Computed values

When amorphous indium gallium zinc oxide (In:Ga:Zn = 10:1:1 in atomic ratio) with interstitial fluorine is calculated with HISS (remark: a learned potential made the glass; not checked against measurements; a lower hop is often missed; one hop doesn't show how mobile it is; the sites that gave a value needn't be typical), the σ_site of the lowest single-jump barrier for F migration, charge -1 is 0.54 eV.